Computed values

- monoclinic C10H11NO2 [P2_1, No. 4]: r²SCAN+rVV10 mh* along b 21 m_0